Computed values

amorphous InGaZnO4, Zn atom (bonded to 4 O; to 5 O without the defect; 2.41 Å from the defect) at interstitial H (charge -1; as a hydroxyl; nearest metals Zn at 2.4 Å, Ga at 2.5 Å, Ga at 2.5 Å, In at 2.7 Å and Zn at 3.2 Å)
functional: DFT-r2SCAN
remark: not checked against measurements; a learned potential made the glass; metals trap two of the electrons, and in HSE06 such forms are almost never as stable as charge +1; includes a lasting rearrangement of the glass; without the cell's charged background, about 0.2 eV higher per unit of positive charge; with the core hole its sign may differ
initial-state Zn 1s binding-energy shift (relative to its element's mean in the defect-free film): 0.05 eV
initial-state Zn 1s binding-energy shift (relative to the same atom without the defect): -0.02 eV